Within DFT (PBEsol), V3O4 (vanadium oxide) [I4/mmm] (remark: doubtful) is found to have a net magnetic moment μ of 0.13 Bohr magnetons per atom.
the Nb-Fe-Rh compound Nb3FeRh2 [P4/mmm] was studied in WC, where its net magnetic moment μ equals 0.00 Bohr magnetons per atom.
Within TASK, CaMnCl6 (calcium manganese chloride) [C2] is found to have a net magnetic moment μ of 0.38 Bohr magnetons per atom.
Within HLE16, CaMnCr4Se8 (calcium manganese chromium selenide) [F-43m] is found to have a net magnetic moment μ of 1.21 Bohr magnetons per atom.
the Ni-Pt-Fe compound NiPt2Fe [P4/mmm] was studied in TM, where its net magnetic moment μ equals 1.22 Bohr magnetons per atom.
the Mn-In compound MnIn4 [Im-3m] was studied in PBEsol+SOC, where its net magnetic moment μ equals 0.00 Bohr magnetons per atom.
Within hybrid DFT (HSE06), the Co-Au-Cu compound CoAuCu [P3m1] (+3% biaxial strain in the (11-20) plane) is found to have a net magnetic moment μ of 0.76 Bohr magnetons per atom.
Experiment gives unstrained Mn4N (ε, Pm-3m) a saturation moment per atom of 0.23 μB (extrapolated to 0 K). antiperovskite Mn4N (+1% uniaxial strain along [001]) was studied in hybrid DFT (HSE06), where its net magnetic moment μ equals 3.09 Bohr magnetons per atom.
Within DFT (r2SCAN), the Co-Cu compound CoCu5 [P4/mmm] is found to have a net magnetic moment μ of 0.29 Bohr magnetons per atom.
Within HISS, CaNi4O8 (calcium nickel oxide) [R-3m] (-0.5% uniaxial strain along [0001]) is found to have a net magnetic moment μ of 0.15 Bohr magnetons per atom.
Within DFT (PBEsol), Co3Al2Si (cobalt aluminum silicide) [P4/mmm] is found to have a net magnetic moment μ of 0.19 Bohr magnetons per atom.
Within rVV10, NiMoO3 (nickel molybdenum oxide) [R-3] (+2% biaxial strain in the (0001) plane) is found to have a net magnetic moment μ of 0.20 Bohr magnetons per atom.
MnGeF6 [P-1] was studied in hybrid DFT (HSE06), where its net magnetic moment μ equals 0.00 Bohr magnetons per atom.
Within PBEsol+SOC, CuC4N2H4Cl2 [C2/m] (at 3 GPa) is found to have a net magnetic moment μ of 0.08 Bohr magnetons per atom.
the Cr-Ru-Sn compound CrRu2Sn [R-3m] was studied in hybrid DFT (HSE06), where its net magnetic moment μ equals 0.00 Bohr magnetons per atom.
Within revTPSS, TaRuO4 (tantalum ruthenium oxide) [Cmmm] is found to have a net magnetic moment μ of 0.16 Bohr magnetons per atom.